We ran MACE-MPA-0+D3(BJ) (machine-learned potential) on In7As2Sb5 (R3m, no. 160) and found that its ΔEf is -0.06 eV per atom.